SevenNet-0 (machine-learned potential) run on TiYAl2O6 (P-3m1) finished: minimum optical phonon frequency ω_min at the Γ point (imaginary modes negative) = 106.8 cm⁻¹
PET-OMat-S (machine-learned potential) run on half-Heusler TiCoAs (F-43m) finished: minimum optical phonon frequency ω_min at the Γ point (imaginary modes negative) = 243.0 cm⁻¹